formula & symmetry & functional & lattice constant a [Å] & lattice constant c [Å] & density [g/cm³] & mean distance to the nearest neighbour [Å] & shortest distance from V to its first shell of neighbours [Å] & longest distance from V to its first shell of neighbours [Å] \\
\hline
HfV2H4 & I41/a & DFT-r2SCAN & 5.390 & 7.790 & 8.346 & 1.822 & 1.790 & 1.820 \\